First-principles data

A pair made of substitutional hafnium on the aluminum site and a nitrogen-site vacancy in wurtzite aluminum nitride (space group P63mc, hexagonal) (charge -1, spin 1/2, about C1 symmetry, nucleus: Al with 4 N at 1.87 to 1.90 Å, 3.32 Å from the atom with the most spin) was studied in PBEsol on HSE06 geometries (remark: the isotropic part lacks core polarization), where its a_iso(²⁷Al) equals 10.5 MHz and its ²⁷Al dipolar hyperfine coupling b (A∥ = a_iso + 2b) equals 0.68 MHz.